First-principles data

brezinaite (Cr3S4) [C2/m] / GGA-PBEsol / plasma energy (carriers by spin, each): 1.3 eV / states at Fermi level (carriers by spin, each): 0.43 per eV per atom / electron phonon coupling lambda (carriers by spin, each): 0.66 / transport electron phonon coupling (carriers by spin, each): 0.64
CoPtIrO6 [P-31c], at 600 K / r²SCAN+U / cubic forces at classical thermal displacements percent of harmonic: 20 / four phonon percent of heat carrying phonons scattering: 10 / tunnelling percent of conductivity: 8
BaZrWO6 [P-31c], p-type conduction / r²SCAN with spin–orbit coupling / highest power factor over relaxation time (300 K): 8.6 ×10¹⁰ W/(m K² s) / highest power factor over relaxation time (600 K): 16 ×10¹⁰ W/(m K² s) / highest power factor over relaxation time (900 K): 19 ×10¹⁰ W/(m K² s)
Ca3InP3 [Pnma], at 300 K / r²SCAN / cubic forces at classical thermal displacements percent of harmonic: 19 / four phonon percent of heat carrying phonons scattering: 7 / tunnelling percent of conductivity: 11
CaCu3Fe2Sb2O12 [Pn-3] / r²SCAN+U / formation energy: -1.63 eV/atom
Ba3V2S8 [R-3m], n-type carriers / r²SCAN with spin–orbit coupling (remark: The undoped crystal's own electrons and holes change the coefficient by 10 μV/K or more up to 10¹⁸ per cm³ at 900 K, and the second set's often at heavier doping and lower temperature too. Those values hang on the gap, and on giving electrons and holes the same relaxation time. r2SCAN usually makes a gap too narrow. HSE06 gives these bands a gap of 2.12 eV) / Seebeck coefficient at 900 K (doping 1e+18 per cm³): -748 μV/K / Seebeck coefficient at 900 K (doping 1e+19 per cm³): -577 μV/K / Seebeck coefficient at 900 K (doping 1e+20 per cm³): -378 μV/K / Seebeck coefficient at 900 K (doping 1e+21 per cm³): -180 μV/K
AgIn(SeO4)2 [C2/m] / r²SCAN / isochoric specific heat at 298 K: 0.441 J/(g K)
AlSiCN [P3m1] / r²SCAN / highest phonon frequency: 981 cm-1 / highest longitudinal phonon frequency at gamma: 981 cm-1 / mean phonon frequency: 565 cm-1 / Debye temperature of the mean phonon frequency: 1084 K / widest phonon gap: 41 cm-1 / zero point energy: 105.1 meV/atom